DFT results

crystal & symmetry & system & functional & vacuum work function [eV] \\
\hline
ReSeTe(110) & F-43m, cubic & 9.0-Å-thick slab & r2SCAN meta-GGA & 5.00 \\